Al2Se3 [Cc], Si on Al's site, site 4a at 0 0.08 0, in the growth that favours it most by r2SCAN+rVV10 with HSE06 band edges => formation energy ΔE_f with the Fermi level at the center of the bandgap 0.91 eV
SrCu2S2 [Pnma], (210) surface, ending in S over S and Sr, from the bulk band edges by DFT (r2SCAN) => conduction band minimum below the vacuum level 3.3 eV
F1 I1 O2 [P212121], (001)-oriented surface, terminated by O over F by r2SCAN+rVV10 => half the trace of the surface stress tensor (tensile positive) 0.0 N/m
Ba3Sn2P4 [P21/c], O on P's site, site 4e at 0.07 0.68 0.2 by r2SCAN+rVV10 with HSE06 band edges (remark: further charges may be stable) => trap level E_t − E_v (+/−) 0.85 eV, trap depth E_c − E_t (+/−) 0.49 eV
alpha-MgAgSb, O_Sb center, in the growth that favours it most by r2SCAN with HSE06 band edges => energy of formation for net charge -1 with the electron chemical potential at the VBM 2.54 eV
Be2Si2As3P [C2], Si vacancy by r2SCAN with HSE06 band edges (remark: further charges may be stable) => N_unpaired (q = +1) 1, N_unpaired (q = 0) 0.00, N_unpaired (q = -2) 2
monoclinic ZrO2 [P21/c], F on O's site next to La on Zr's site by hybrid DFT (HSE06) (remark: the host may rearrange around F_O–La_Zr(+2); shallow levels aren't counted) => highest charge state in which the defect is stable 2 e
Hf5 Si4 [P41212], hafnium–silicon anti-site defect pair, charge: 0 by DFT (r2SCAN) (remark: ends as another defect, in which an exchanged atom lies far from the site that it was given) => close anti-site pair energy 3.71 eV